compound  space group  functional  calculated E_gap [eV]
Sc2TaNbN4O2  Pm  B3LYP  3.72
Ta3B2  P4/mbm  OFR2  0.00